HSE gives H_i near the interface between amorphous SiO2 and β-Ga2O3(-201) (5.2 Å into the β-Ga2O3 from interface 1, bonded to 1 O at charge +1, bonded to 1 Ga at charge -1) (remark: one site in one model; its depth differs with its charge; this method missed its lab check; includes rebonding) a mass-weighted displacement ΔQ between charge states +1 and -1 of 7.5 amu^½ Å.
PBEsol at r2SCAN's lattice predicts that a vacancy–C defect pair (VAl–CAl) in α-aluminum(III) oxide in R-3c, #167 (charge +2, C1 but nearly C3 symmetry, local vibrational mode: the highest of 3) (remark: its lab check passed, but had no case like this; the ground state's spin is unsure) has a harm. freq. of 1468 1/cm.
PBEsol on r2SCAN geometries gives one impact of a neutral 50 eV Ar atom on restructured bare β-Si3N4(0001) surface (incident along the normal, on a line that passes 1.78 Å from N 0.8 Å below the top and 0.46 Å from Si 1.9 Å below the top, slab at 0 K, at the moment of the greatest force on the projectile) (remark: not checked against measurements; one trajectory, not a mean) a relative potential energy (reference: substrate at rest, projectile far from the surface) of 23.37 eV.
TASK on r2SCAN geometries predicts that bulk BP (F-43m) in which Mg substitutes for 6.25% of the B (N_Mg = 2.7×10²¹ cm⁻³) (periodic array of neutral dopants, at the undoped r2SCAN lattice, no spin-orbit coupling) (remark: the same calculation in HSE06 missed its lab check) has a calculated change in the gap between the host-like VBM and CBM on doping of -0.323 eV.
rev-vdW-DF2 predicts that CH3CNCH(CH2)CH2 adspecies on the Al termination of NiAl(100) (remark: this method missed its lab check) has a ΔE_form with CH4, NH3 and H2 gases as the energy reference of 3.03 eV.
r2SCAN-D4//ωB97X-D3(BJ) predicts that the reactant complex of the gas-phase abstraction TaCl5 + GeH3 → TaCl4 + GeH3Cl (doublet) (remark: not checked against measurements; strong spin-orbit coupling is left out) has a relative enthalpy ΔH at 298 K (isolated reactants taken as zero) of -31.1 kJ/mol.
LAK with a full core hole on r2SCAN geometries predicts that an O atom (neighbours Ga at 1.86 Å (which has 4 O), Ga at 1.89 Å (5 O), Ga at 1.92 Å (4 O)) in a-Ga2O3 (defect-free, quenched sample 7, 1 eV broadening, energy scale calibrated to ZnO's measured peak) (remark: not checked against measurements; a learned potential made the glass) has an O K-edge absorption cross section at the 1st of 2 peaks of 1.20 Mb and a peak absorption cross section at the oxygen K edge (2nd peak out of 2) of 0.58 Mb.
r²SCAN gives a threefold-coordinated N with a dangling bond (bonded to three Ga) near the HfO2/GaN(0001) interface (1.2 Å into the GaN from interface 2, the N face, (000-1), of GaN against HfO2, total charge +1, reaction: among the atoms of N-H + H on an anion, a step that breaks N-H and O-H and forms N-H and O-H) (remark: one path at one site in one model; not checked against measurements) a reaction energy, ΔE of 0.00 eV.
binary-encounter-Bethe (BEB) theory on G0W0 levels//ωB97X-D3(BJ) predicts that gaseous IrCl2Br (name: bromodichloroiridium) (remark: not checked against measurements) has a maximum total electron ionization cross section σ_max of 17.2 Å² and an electron kinetic energy at the ionisation cross-section peak (E_peak) of 68 eV.
HSE06 + transition-state theory with r2SCAN prefactors gives interstitial H in amorphous In2O3 (in cells of 150 atoms) (mean over samples) (remark: a learned potential made the glass; the activation energy is too high, to judge by measurements on In-Ga-Zn oxides) a base-10 logarithm of the defect diffusivity in cm²/s at 100 °C in the +1 charge state of -18.5, a base-10 logarithm of the defect diffusivity in cm²/s at 200 °C in the +1 charge state of -14.8, a base-10 logarithm of the defect diffusivity in cm²/s at 300 °C in the +1 charge state of -12.5 and a base-10 logarithm of the defect diffusivity in cm²/s at 400 °C in the +1 charge state of -10.8.
r²SCAN predicts that a Te–C defect pair (TeSi–CSi) in c-elemental silicon (net spin 1 μB at charge +1 and 0 μB at charge 0) (remark: such values missed their lab check) has an E(q = +1, Req of q = 0) − E(q = +1, Req of q = +1) of 0.09 eV, an electron–phonon coupling strength (Huang–Rhys factor) in charge state +1, from the geometry of charge state 0 of 2.7, a ħω_eff, charge state q = +1, along the +1/0 configuration coordinate of 34 meV, an E(q = 0, Req of q = +1) − E(q = 0, Req of q = 0) of 0.09 eV, an electron–phonon coupling strength (Huang–Rhys factor) in charge state 0, from the geometry of charge state +1 of 2.6 and a ħω_eff, charge state q = 0, along the +1/0 configuration coordinate of 36 meV.
HSE06 ΔSCF on r2SCAN+rVV10 geometries gives a C atom (bonded to 3 H and C) of intact adsorbed HNEtMe on amorphous HfO2 with 6.7 OH per nm² (coverage 0.84 per nm²) (remark: not checked against measurements; one small patch, and a learned potential made the glass) a core-level C 1s binding-energy shift (relative to C bonded to 3 H and C in gaseous HNEtMe) of -0.84 eV.